Relaxed structures from a DFT study of interstitial Ni at the P core of the Lomer edge dislocation in GaP (F-43m)

They can include metastable forms and reference structures, such as a clean host or a free molecule. Learned potentials proposed many of the starting structures, and made any amorphous part.

The defect in the dipole's cell (Ga280NiP280, charge -3, net moment 1 μB), relaxed in r2SCAN:
561
Lattice="19.1433 -19.3605 -1.9294 19.1434 19.3605 1.9258 0 0 15.4207" pbc="T T T"
Ga 19.192 -17.291 -0.002
P 21.204 -15.913 -0.004
P 17.404 -15.837 0
Ga 19.666 -11.765 -0.003
Ga 23.495 -11.811 -0.012
Ga 15.907 -11.679 0.001
Ga 12.142 -11.525 0.004
P 25.483 -10.475 -0.02
P 21.596 -10.389 -0.007
P 10.204 -10.267 0.002
P 14.072 -10.272 0.001
P 17.818 -10.342 -0.001
Ga 8.292 -6.423 0.001
Ga 12.116 -6.423 0
Ga 15.867 -6.317 -0.001
Ga 19.587 -6.225 -0.004
Ga 23.445 -6.221 -0.016
Ga 27.393 -6.139 -0.038
Ga 31.222 -6.092 -0.004
P 10.204 -5.168 0
P 6.459 -5.03 0
P 13.949 -5.031 -0.001
P 17.647 -4.845 -0.003
P 21.456 -4.834 -0.004
P 25.33 -4.808 -0.016
P 33.322 -4.767 0.018
Ga 8.998 -1.194 -0.002
Ga 11.418 -1.194 -0.002
Ga 5.333 -0.791 -0.001
Ga 15.084 -0.79 -0.004
Ga 1.484 -0.709 0
Ga 18.937 -0.712 -0.005
Ga 22.821 -0.667 -0.002
Ga 35.891 -0.663 0.003
Ga 26.748 -0.646 0.036
Ga 32 -0.553 0.021
P 29.272 -4.67 0.059
P 18.835 -18.631 1.93
Ga 17.607 -14.489 1.931
Ga 21.409 -14.548 1.925
P 23.413 -13.203 1.921
P 19.561 -13.126 1.927
P 15.838 -12.999 1.931
Ga 10.204 -8.978 1.929
Ga 14.063 -8.98 1.929
Ga 17.821 -9.002 1.927
Ga 21.601 -8.998 1.922
Ga 25.481 -9.041 1.907
Ga 29.336 -9.024 1.913
P 8.27 -7.714 1.928
P 12.137 -7.714 1.928
P 15.94 -7.634 1.927
P 19.683 -7.597 1.924
P 23.522 -7.624 1.918
P 27.382 -7.599 1.894
Ga 10.207 -3.888 1.927
Ga 6.583 -3.722 1.927
Ga 13.833 -3.722 1.927
Ni 28.597 -3.655 1.876
Ga 17.449 -3.486 1.925
Ga 21.251 -3.453 1.922
Ga 25.143 -3.403 1.912
Ga 33.551 -3.351 1.941
P 8.455 -2.433 1.927
P 11.96 -2.434 1.926
P 4.934 -2.129 1.928
P 15.483 -2.129 1.925
P 19.256 -2.065 1.923
P 27.069 -2.058 1.896
P 23.086 -2.032 1.924
P 35.63 -2.02 1.935
Ga 7.871 1.834 1.924
Ga 12.551 1.834 1.923
Ga 3.903 2.019 1.926
Ga 16.52 2.016 1.923
Ga 20.379 2.063 1.923
Ga 24.147 2.12 1.922
Ga 34.58 2.152 1.925
Ga 27.711 2.527 1.94
Ga 31.005 2.546 1.943
P 10.21 2.986 1.922
P 6.004 3.332 1.923
P 14.417 3.332 1.923
P 18.362 3.445 1.924
P 22.174 3.507 1.923
P 25.766 3.746 1.928
P 32.948 3.762 1.932
P 29.351 4.096 1.932
Ga 8.271 7.418 1.917
Ga 12.138 7.422 1.918
Ga 16.053 7.559 1.922
Ga 19.887 7.595 1.925
Ga 23.646 7.677 1.927
Ga 27.409 7.835 1.929
P 10.203 8.878 1.915
P 14.061 8.901 1.919
P 17.954 8.978 1.927
P 21.736 9.018 1.926
P 25.479 9.088 1.927
Ga 23.683 13.044 1.926
Ga 19.956 13.139 1.927
Ga 16.075 13.167 1.932
P 18.086 14.534 1.933
P 21.901 14.516 1.927
P 31.808 -1.788 1.986
Ga 29.542 -1.987 3.166
P 29.253 -4.717 3.692
Ga 23.499 -11.807 3.85
P 25.486 -10.468 3.845
Ga 27.366 -6.162 3.828
Ga 31.23 -6.1 3.816
P 21.451 -4.834 3.848
P 25.323 -4.797 3.848
Ga 22.815 -0.664 3.847
Ga 26.745 -0.642 3.795
P 24.625 0.804 3.846
Ga 10.209 4.457 3.85
P 8.252 5.97 3.848
P 12.164 5.972 3.848
Ga 14.048 10.344 3.844
P 12.128 11.789 3.835
Ga 19.193 -17.291 3.861
P 21.205 -15.913 3.855
P 17.414 -15.826 3.87
Ga 19.667 -11.763 3.855
Ga 15.908 -11.678 3.859
Ga 12.142 -11.525 3.86
P 21.598 -10.387 3.851
P 10.204 -10.267 3.858
P 14.072 -10.272 3.858
P 17.819 -10.341 3.856
Ga 8.293 -6.424 3.856
Ga 12.116 -6.424 3.856
Ga 15.866 -6.318 3.855
Ga 19.585 -6.226 3.852
Ga 23.443 -6.216 3.85
P 10.204 -5.168 3.855
P 6.46 -5.031 3.855
P 13.949 -5.031 3.855
P 17.646 -4.846 3.853
P 33.331 -4.763 3.857
Ga 9 -1.194 3.854
Ga 11.42 -1.194 3.854
Ga 5.341 -0.79 3.855
Ga 15.083 -0.79 3.853
Ga 1.501 -0.707 3.858
Ga 18.934 -0.711 3.851
Ga 35.931 -0.657 3.86
Ga 32.139 -0.488 3.908
P 7.439 0.516 3.853
P 12.983 0.515 3.852
P 3.546 0.673 3.855
P 16.882 0.67 3.852
P 20.751 0.72 3.852
P 34.181 0.876 3.891
P 28.242 1.237 3.858
P 30.498 1.265 3.866
Ga 6.162 4.718 3.851
Ga 14.255 4.719 3.85
Ga 18.151 4.812 3.852
Ga 21.959 4.858 3.852
Ga 25.661 5.066 3.854
Ga 33.045 5.078 3.861
Ga 29.349 5.338 3.859
P 16.144 6.161 3.851
P 20.002 6.23 3.852
P 23.723 6.354 3.854
P 27.418 6.555 3.856
P 31.28 6.556 3.858
Ga 17.94 10.372 3.854
Ga 21.727 10.359 3.854
Ga 25.486 10.381 3.855
P 23.609 11.728 3.854
P 16.013 11.752 3.856
P 19.864 11.767 3.854
Ga 18.313 15.914 3.859
Ga 22.112 15.875 3.855
P 20.31 17.302 3.856
Ga 29.347 -3.196 5.603
P 18.807 -18.638 5.785
Ga 17.611 -14.483 5.797
Ga 21.408 -14.549 5.783
P 23.413 -13.204 5.778
P 19.563 -13.122 5.786
P 15.837 -12.998 5.789
Ga 10.204 -8.978 5.785
Ga 14.064 -8.979 5.785
Ga 17.823 -9.002 5.784
Ga 21.602 -8.999 5.781
Ga 25.484 -9.037 5.778
Ga 29.346 -9.026 5.77
P 8.271 -7.714 5.784
P 12.137 -7.714 5.784
P 15.941 -7.633 5.784
P 19.685 -7.596 5.781
P 23.525 -7.624 5.778
P 27.396 -7.591 5.77
Ga 10.208 -3.888 5.782
Ga 6.581 -3.721 5.783
Ga 13.836 -3.721 5.782
Ga 17.459 -3.485 5.779
Ga 21.273 -3.453 5.774
Ga 25.2 -3.377 5.766
Ga 33.516 -3.352 5.784
P 8.454 -2.434 5.782
P 11.962 -2.435 5.782
P 4.929 -2.129 5.782
P 15.489 -2.13 5.78
P 19.27 -2.064 5.778
P 23.117 -2.033 5.773
P 35.603 -2.022 5.782
P 27.09 -1.934 5.768
P 31.665 -1.879 5.803
Ga 7.871 1.834 5.781
Ga 12.551 1.834 5.78
Ga 3.904 2.018 5.784
Ga 16.521 2.017 5.779
Ga 20.379 2.063 5.78
Ga 24.148 2.119 5.771
Ga 34.594 2.171 5.822
Ga 27.706 2.53 5.773
Ga 31.002 2.553 5.782
P 10.21 2.986 5.778
P 6.004 3.333 5.78
P 14.417 3.332 5.779
P 18.363 3.445 5.78
P 22.174 3.508 5.781
P 25.762 3.748 5.782
P 32.948 3.766 5.793
P 29.346 4.1 5.789
Ga 8.271 7.42 5.776
Ga 12.139 7.424 5.776
Ga 16.052 7.561 5.778
Ga 19.888 7.595 5.78
Ga 23.647 7.677 5.781
Ga 27.41 7.834 5.784
P 10.203 8.88 5.772
P 14.06 8.905 5.775
P 17.954 8.978 5.78
P 21.736 9.018 5.781
P 25.48 9.088 5.783
Ga 23.685 13.044 5.782
Ga 19.959 13.138 5.783
Ga 16.077 13.167 5.783
P 18.091 14.533 5.783
P 21.904 14.516 5.782
P 29.36 -4.641 7.631
Ga 19.178 -17.295 7.713
P 21.195 -15.918 7.708
P 17.394 -15.839 7.721
Ga 19.668 -11.762 7.713
Ga 23.498 -11.809 7.707
Ga 15.907 -11.676 7.715
Ga 12.14 -11.523 7.717
P 25.489 -10.471 7.703
P 21.599 -10.387 7.709
P 10.203 -10.266 7.714
P 14.071 -10.27 7.714
P 17.819 -10.34 7.712
Ga 8.294 -6.423 7.712
Ga 12.118 -6.423 7.711
Ga 15.872 -6.316 7.71
Ga 19.597 -6.223 7.707
Ga 23.462 -6.212 7.701
Ga 27.407 -6.12 7.677
Ga 31.3 -6.117 7.682
P 10.206 -5.168 7.71
P 6.46 -5.03 7.711
P 13.953 -5.031 7.71
P 17.655 -4.845 7.707
P 21.47 -4.831 7.703
P 25.357 -4.781 7.695
P 33.348 -4.77 7.705
Ga 8.998 -1.194 7.71
Ga 11.419 -1.194 7.71
Ga 5.332 -0.791 7.71
Ga 15.088 -0.791 7.708
Ga 1.48 -0.709 7.713
Ga 18.943 -0.713 7.707
Ga 22.832 -0.672 7.702
Ga 35.883 -0.66 7.712
Ga 26.752 -0.601 7.689
Ga 31.992 -0.578 7.724
P 7.434 0.514 7.708
P 12.985 0.513 7.707
P 3.534 0.67 7.711
P 16.888 0.668 7.706
P 20.762 0.715 7.707
P 24.634 0.804 7.706
P 34.099 0.834 7.734
P 28.238 1.261 7.708
P 30.483 1.268 7.709
Ga 10.21 4.456 7.706
Ga 6.161 4.717 7.708
Ga 14.257 4.718 7.706
Ga 18.152 4.812 7.708
Ga 21.958 4.858 7.709
Ga 25.658 5.068 7.709
Ga 33.042 5.081 7.719
Ga 29.347 5.34 7.716
P 8.252 5.969 7.704
P 12.165 5.971 7.704
P 16.145 6.161 7.706
P 20.002 6.231 7.709
P 23.721 6.355 7.71
P 27.416 6.556 7.713
P 31.278 6.558 7.715
Ga 14.052 10.346 7.701
Ga 17.945 10.369 7.708
Ga 21.73 10.358 7.71
Ga 25.487 10.38 7.711
P 23.611 11.728 7.71
P 12.133 11.8 7.686
P 16.019 11.751 7.708
P 19.866 11.766 7.711
Ga 18.294 15.911 7.709
Ga 22.103 15.876 7.709
P 20.297 17.302 7.71
P 18.792 -18.644 9.638
Ga 21.404 -14.553 9.635
Ga 17.605 -14.489 9.642
P 23.409 -13.209 9.631
P 19.558 -13.127 9.639
P 15.834 -13 9.642
Ga 10.204 -8.976 9.641
Ga 14.066 -8.977 9.64
Ga 17.826 -9 9.638
Ga 21.608 -8.995 9.634
Ga 25.495 -9.026 9.623
Ga 29.352 -9.029 9.622
P 8.271 -7.713 9.64
P 12.138 -7.712 9.639
P 15.944 -7.632 9.638
P 19.69 -7.594 9.635
P 23.535 -7.617 9.63
P 27.418 -7.568 9.611
Ga 10.207 -3.887 9.637
Ga 6.575 -3.72 9.638
Ga 13.839 -3.72 9.637
Ga 17.469 -3.485 9.635
Ga 21.296 -3.455 9.631
Ga 25.241 -3.384 9.626
Ga 33.459 -3.375 9.639
Ga 29.353 -3.265 9.596
P 8.452 -2.434 9.637
P 11.963 -2.435 9.637
P 4.92 -2.131 9.637
P 15.496 -2.131 9.635
P 19.285 -2.066 9.633
P 23.15 -2.037 9.631
P 35.555 -2.029 9.638
P 27.159 -1.938 9.624
P 31.547 -1.925 9.646
Ga 7.867 1.832 9.635
Ga 12.553 1.832 9.634
Ga 3.896 2.016 9.638
Ga 16.525 2.015 9.634
Ga 20.386 2.059 9.635
Ga 24.155 2.116 9.637
Ga 27.703 2.534 9.637
Ga 31.005 2.54 9.636
P 10.21 2.983 9.633
P 6 3.33 9.634
P 14.42 3.33 9.633
P 18.368 3.443 9.635
P 22.179 3.506 9.637
P 25.762 3.752 9.638
P 32.945 3.76 9.645
P 29.351 4.092 9.641
Ga 8.274 7.417 9.631
Ga 12.142 7.42 9.631
Ga 16.054 7.56 9.633
Ga 19.888 7.595 9.636
Ga 23.648 7.677 9.638
Ga 27.409 7.835 9.64
P 10.207 8.879 9.627
P 14.062 8.904 9.629
P 17.956 8.978 9.636
P 21.737 9.018 9.638
P 25.48 9.089 9.639
Ga 23.684 13.044 9.638
Ga 19.96 13.138 9.638
Ga 16.095 13.156 9.638
P 18.091 14.534 9.637
P 21.902 14.517 9.637
Ga 34.566 2.137 9.657
P 25.489 -10.472 11.545
Ga 27.395 -6.143 11.549
P 29.354 -4.677 11.54
P 12.141 11.796 11.546
Ga 19.178 -17.298 11.563
P 21.194 -15.919 11.561
P 17.389 -15.846 11.563
Ga 19.667 -11.764 11.563
Ga 23.497 -11.81 11.553
Ga 15.907 -11.678 11.567
Ga 12.141 -11.524 11.569
P 21.598 -10.389 11.558
P 10.204 -10.266 11.568
P 14.071 -10.271 11.567
P 17.819 -10.341 11.565
Ga 8.293 -6.422 11.567
Ga 12.118 -6.422 11.566
Ga 15.872 -6.315 11.565
Ga 19.599 -6.223 11.563
Ga 23.463 -6.211 11.558
Ga 31.306 -6.138 11.555
P 10.205 -5.167 11.566
P 6.458 -5.03 11.566
P 13.953 -5.03 11.565
P 17.656 -4.845 11.563
P 21.472 -4.831 11.561
P 25.361 -4.781 11.557
P 33.336 -4.77 11.572
Ga 8.997 -1.194 11.564
Ga 11.419 -1.193 11.564
Ga 5.326 -0.792 11.565
Ga 15.09 -0.791 11.562
Ga 1.468 -0.712 11.567
Ga 18.949 -0.714 11.561
Ga 22.841 -0.676 11.562
Ga 35.862 -0.668 11.57
Ga 26.786 -0.615 11.571
Ga 31.914 -0.607 11.599
P 7.43 0.513 11.562
P 12.987 0.512 11.562
P 3.526 0.667 11.565
P 16.891 0.667 11.561
P 20.769 0.713 11.562
P 24.651 0.791 11.563
P 34.057 0.803 11.572
P 28.233 1.268 11.575
P 30.471 1.274 11.574
Ga 10.21 4.453 11.559
Ga 6.16 4.714 11.561
Ga 14.258 4.716 11.56
Ga 18.153 4.81 11.561
Ga 21.958 4.859 11.563
Ga 25.661 5.066 11.569
Ga 33.039 5.079 11.57
Ga 29.346 5.333 11.57
P 8.252 5.966 11.557
P 12.166 5.968 11.557
P 16.146 6.16 11.56
P 20.002 6.23 11.563
P 23.724 6.353 11.566
P 27.418 6.554 11.567
P 31.275 6.555 11.569
Ga 14.062 10.339 11.557
Ga 17.947 10.368 11.565
Ga 21.73 10.359 11.566
Ga 25.487 10.382 11.566
P 23.61 11.729 11.565
P 16.022 11.75 11.567
P 19.866 11.767 11.566
Ga 18.263 15.911 11.566
Ga 22.09 15.876 11.565
P 20.275 17.297 11.565
P 18.811 -18.638 13.494
Ga 21.406 -14.551 13.486
Ga 17.603 -14.492 13.49
P 23.41 -13.207 13.482
P 19.558 -13.128 13.489
P 15.835 -13 13.495
Ga 10.204 -8.977 13.495
Ga 14.064 -8.979 13.494
Ga 17.823 -9.001 13.492
Ga 21.602 -9.001 13.484
Ga 25.484 -9.042 13.47
Ga 29.347 -9.029 13.476
P 8.271 -7.713 13.494
P 12.137 -7.713 13.493
P 15.942 -7.633 13.492
P 19.686 -7.596 13.489
P 23.526 -7.628 13.479
P 27.397 -7.598 13.465
Ga 10.206 -3.887 13.493
Ga 6.575 -3.72 13.493
Ga 13.837 -3.72 13.492
Ga 17.465 -3.485 13.491
Ga 21.289 -3.454 13.491
Ga 25.23 -3.389 13.497
Ga 33.455 -3.371 13.515
Ga 29.315 -3.318 13.544
P 8.451 -2.434 13.492
P 11.962 -2.434 13.492
P 4.92 -2.131 13.493
P 15.493 -2.131 13.49
P 19.28 -2.066 13.489
P 23.141 -2.037 13.492
P 27.148 -1.953 13.497
P 35.556 -2.03 13.499
P 31.542 -1.931 13.535
Ga 7.867 1.832 13.489
Ga 12.552 1.832 13.488
Ga 3.895 2.015 13.491
Ga 16.523 2.015 13.488
Ga 20.381 2.06 13.488
Ga 24.149 2.115 13.492
Ga 34.56 2.136 13.488
Ga 27.701 2.524 13.518
Ga 30.998 2.547 13.506
P 10.209 2.983 13.487
P 5.999 3.329 13.488
P 14.419 3.331 13.488
P 18.365 3.444 13.489
P 22.175 3.505 13.487
P 25.761 3.747 13.496
P 32.942 3.76 13.496
P 29.342 4.093 13.501
Ga 8.274 7.417 13.482
Ga 12.143 7.419 13.483
Ga 16.055 7.558 13.487
Ga 19.889 7.595 13.491
Ga 23.648 7.677 13.493
Ga 27.411 7.834 13.494
P 10.208 8.878 13.479
P 14.063 8.903 13.485
P 17.956 8.977 13.492
P 21.737 9.018 13.492
P 25.481 9.088 13.493
Ga 23.682 13.046 13.493
Ga 19.956 13.139 13.494
Ga 16.09 13.159 13.497
P 18.084 14.535 13.496
P 21.899 14.517 13.493
P 7.434 0.515 15.418
P 12.983 0.514 15.417
P 3.535 0.67 15.42
P 16.884 0.669 15.416
P 20.754 0.718 15.416
P 24.629 0.801 15.415
P 34.105 0.831 15.415
P 28.235 1.236 15.439
P 30.48 1.275 15.432
Ga 10.209 4.454 15.413
Ga 6.16 4.716 15.414
Ga 14.256 4.718 15.415
Ga 18.152 4.811 15.416
Ga 21.958 4.857 15.416
Ga 25.66 5.066 15.423
Ga 33.041 5.077 15.424
Ga 29.348 5.338 15.426
P 8.251 5.967 15.411
P 12.164 5.97 15.412
P 16.145 6.16 15.415
P 20.002 6.23 15.418
P 23.723 6.354 15.421
P 27.417 6.555 15.422
P 31.279 6.556 15.423
Ga 14.054 10.342 15.414
Ga 17.943 10.37 15.421
Ga 21.728 10.359 15.42
Ga 25.487 10.381 15.42
P 23.61 11.728 15.419
P 12.136 11.795 15.418
P 16.017 11.752 15.424
P 19.864 11.767 15.42
Ga 18.265 15.911 15.426
Ga 22.09 15.877 15.421
P 20.276 17.298 15.422
